First-principles data

- adlayer of dmap on Al-terminated NiAl(100), 1.49 nm² cell, dmap: 1-dimethylamino-2-propoxide: RPBE//rev-vdW-DF2 (remark: not checked against measurements; a forced packing, past saturation) ΔE_f per adsorbate at θ = 5.4 nm⁻² (ref. CH4(g), H2O(g), NH3(g), H2(g)) 6.42 eV, ΔE_f per adsorbate at θ = 6.0 nm⁻² (ref. CH4(g), H2O(g), NH3(g), H2(g)) 7.07 eV
- atomic oxygen on η2-CuAl(001) with Al/Cu termination, b < c < a axis convention, A = 1.23 nm²: RPBE//rev-vdW-DF2 (remark: not checked against measurements) ΔE_f per adsorbate at 0.8 nm^-2 vs. O2(g), mean -3.30 eV
- an adlayer of MeCp on Ir(100), 1.86 nm² cell: rev-vdW-DF2 (remark: not checked against measurements; a forced packing, past saturation) average formation energy per adsorbed species at 3.2 per square nanometre, relative to CH4 and H2 in the gas phase 4.25 eV
- Al-terminated Ni2Al3(10-11) with an adlayer of CN, A = 1.21 nm²: rev-vdW-DF2 (remark: not checked against measurements; the surface itself rearranges; may be far too high, as forms that rebuild the surface were set aside) E_f/adsorbate (mean) at 10.8 per nm², gas references CH4, NH3 and H2 2.58 eV
- H/Rh(100) adlayer system with atomic H, A = 1.16 nm²: r2SCAN+rVV10//rev-vdW-DF2 ΔE_f per adsorbate at 16.3 nm^-2 vs. H2(g), mean -0.58 eV, ΔE_f per adsorbate at 21.5 nm^-2 vs. H2(g), mean -0.54 eV, ΔE_f per adsorbate at 23.2 nm^-2 vs. H2(g), mean -0.52 eV
- adlayer of acac on Al/Cu-terminated θ-CuAl2(101), 1.88 nm² cell, acac: acetylacetonate: optB88-vdW//rev-vdW-DF2 (remark: not checked against measurements) E_f/adsorbate (mean) at 0.5 per nm², gas references CH4, H2O and H2 3.06 eV, E_f/adsorbate (mean) at 1.1 per nm², gas references CH4, H2O and H2 3.06 eV, E_f/adsorbate (mean) at 1.6 per nm², gas references CH4, H2O and H2 3.08 eV, E_f/adsorbate (mean) at 2.1 per nm², gas references CH4, H2O and H2 3.11 eV, E_f/adsorbate (mean) at 3.2 per nm², gas references CH4, H2O and H2 3.30 eV